Calculated properties

rhombohedral ordered Cd0.5Zn0.5Se (11-20) (R3m, rhombohedral), 4.1 Å film
functional: DFT-r2SCAN
valence band maximum below the vacuum level: 6.06 eV

cubic SnS2 (001) (Fd-3m, cubic), 10.6 Å film
functional: HSE06@PBE
calculated E_gap: 1.74 eV
experimental value: bulk SnS2 (2H, P-3m1): band gap 2.2 eV (indirect)

Ga (Cmce)
functional: BLYP
N(E) within ~0.2 eV of E_F: 0.205 states/eV per atom
average Fermi velocity: 7.810 10⁵ m/s

rock-salt BaSe (Fm-3m), (110) surface, 9.4 Å film
functional: PBE+D3
valence band maximum below the vacuum level: 3.97 eV
experimental value: BaSe (cubic, Fm-3m): ionisation energy 4.7 eV (298 K, photoelectric threshold)

WSeS (C2/m)
functional: rev-vdW-DF2
enthalpy of formation: -0.78 eV/atom

orthorhombic ordered Ba0.5Sr0.5PbO3 (Imm2, orthorhombic)
functional: HSE06@PBE
calculated E_gap: 0.79 eV

hexagonal MoPBr (P63mc, hexagonal)
functional: DFT (LDA)
enthalpy of formation: -0.44 eV/atom

tetragonal TiS2 (110) (I-42d, tetragonal), 5.7 Å film
functional: DFT-PBE
remark: doubtful: it includes the strain energy of another functional's geometry
γ_surf: -0.07 J m⁻²

LiAuAsCl (Pmmn), (010) surface, 9.5 Å film
functional: PBE+D3(BJ)
remark: doubtful: it includes the strain energy of another functional's geometry
γ_surf: 0.65 J m⁻²

tetragonal MnFe2Co (110) (P4mm, tetragonal), 6.0 Å film
functional: PET-OMat-S (machine-learned potential)
γ_surf: 2.45 J m⁻²

monoclinic PdAu2Ag (P2/m, monoclinic)
functional: DFT-PBEsol
cell parameter a: 4.872 Å
cell length b: 2.870 Å
c lattice constant: 4.888 Å
cell angle beta (conventional cell): 108.5 °

CuRh2O4 (Fd-3m)
functional: DFT-PBEsol
magnetization M: 0.10 μB per atom

3R-MoTe2, freestanding sheet, 1 layer
functional: PET-OMat-S (machine-learned potential)
remark: doubtful: it includes the strain energy of another functional's geometry
enthalpy of formation: -0.28 eV/atom

tetragonal FeGa3 (001) (P42/mnm, tetragonal), 9.7 Å film
functional: DFT-PBEsol
γ_surf: 1.93 J m⁻²

rhombohedral Sn4PbS3Te2 (R3m, rhombohedral)
functional: DFT-HSE06
calculated E_gap: 0.22 eV

scheelite-type NaO4I (I41/a), (001) surface, 11.7 Å film
functional: PBE0@PBE
valence band maximum below the vacuum level: 9.94 eV